Na2GeSeTe (P21/m); r²SCAN; computed smallest direct gap 1.354 eV
Ga2AlN3 (I-4m2), -1.6% uniaxial strain along [110]; r²SCAN (remark: without LO-TO splitting); highest optical phonon frequency at Γ 762 1/cm
Pt9MgAl2 (P-3m1); r²SCAN; volume per atom 14.9 Å3/atom
FeCuN (P4/nmm); r²SCAN (remark: doubtful); formation energy 0.14 eV/atom
Ti3Ni2Ag3 (P-62m); DFT-LDA (remark: doubtful: it includes the strain energy of another functional's geometry); formation energy -0.18 eV/atom
InAlO3 (R32); HISS; computed energy band gap 5.33 eV
YCrF6 (R-3), -1.5% biaxial strain in the (0001) plane; WC; magnetic moment per atom 0.38 μB/atom
ordered In0.25Al0.75Sb0.25As0.75 (P3m1), +1.5% biaxial strain in the (10-10) plane; HSE (remark: without LO-TO splitting); highest optical phonon frequency at Γ 366 1/cm
GaAlB3N5 (R3m), +0.75% biaxial strain in the (0001) plane; MS0; volume per atom 7.9 Å3/atom
ZrMn2Co2Cu (Imm2); PBEsol+DMFT (remark: not the ground state); computed energy band gap 0.00 eV
HfSn2Te6 (R-3), at 2 GPa; r2SCAN+D3(BJ) (remark: without LO-TO splitting); highest optical phonon frequency at Γ 182 1/cm
Pb7Sn3 (C2/m), +2% biaxial strain in the (001) plane; GGA-PBEsol; computed energy band gap 0.00 eV
ordered CuIn0.5Ga0.5Te2 (I-42m), +1.5% biaxial strain in the (001) plane; r2SCAN+D3(BJ)-ATM+SOC; volume per atom 28.8 Å3/atom
HfTiSn2C4 (P3m1); AM05; volume per atom 15.2 Å3/atom
V3NbC2N2 (Pmm2); r2SCAN-L; DOS within ~0.2 eV of EF 0.545 states/eV per atom; spin polarisation of the electronic states near the Fermi level -3.31 %; maximum local spin moment 0.514 Bohr magnetons
L12 CrPt3; r²SCAN (remark: doubtful); ⟨vF⟩ 3.106 10⁵ m/s
Al6Ge5 (R-3c); GGA-PBEsol; lowest zone-center optical phonon frequency (negative if imaginary) 45.44 1/cm
Ba2Ag2In (Immm); GGA-PBEsol; formation energy -0.34 eV/atom
ZnPdP (F-43m); MACE-MPA-0 (machine-learned potential) (remark: without LO-TO splitting); highest optical phonon frequency at Γ 201 1/cm
TiRu2Ge (Fm-3m), +3.6% shear strain between [110] and [001]; HSE (remark: without LO-TO splitting); highest optical phonon frequency at Γ 276 1/cm
CeFeGe3 (I4mm), -2% uniaxial strain along [001]; r²SCAN; lowest zone-center optical phonon frequency (negative if imaginary) 105.2 1/cm
LaNi2Ge (R-3m); HSE; computed energy band gap 0.00 eV
VGaF6 (R-3); SevenNet-l3i5 (machine-learned potential); lowest zone-center optical phonon frequency (negative if imaginary) 72.40 1/cm
ordered CsYMg0.5Cd0.5Se3 (Amm2), on the lattice of Cs2Y2MgZnSe6; MS-B86bl; computed energy band gap 2.74 eV
Bi3S3O2 (I4/mmm); PET-OMAD-S+D3(BJ) (machine-learned potential); lowest zone-center optical phonon frequency (negative if imaginary) 11.79 1/cm
ordered Mg0.25Hg0.75O (Cmcm); rev-vdW-DF2; conduction-band effective mass 0.31 m0
VCo3Al2 (P4/mmm), +1.2% uniaxial strain along [001]; PBEsol+SOC; computed energy band gap 0.00 eV
LaLuY2O6 (Pm), -1% uniaxial strain along [100]; r2SCAN+rVV10+SOC; strain energy per atom 0.535 meV/atom; uniaxial normal stress (compression negative) -1.231 GPa
SbP3O4F4 (P1), on the lattice of SbAs3O4F4; rVV10; lowest zone-center optical phonon frequency (negative if imaginary) 44.45 1/cm
In5N4P (R3m); GFN1-xTB (tight binding); lowest zone-center optical phonon frequency (negative if imaginary) 32.48 1/cm
CdGaAlSSe3 (P1), -1% biaxial strain in the (001) plane; HSE; d_max from Cd to its first coordination shell 2.649 Å; out-of-plane strain ε⊥ for the (001) orientation 1.099 %
InVO4-V, -0.75% biaxial strain in the (100) plane; optB86b-vdW; computed energy band gap 1.66 eV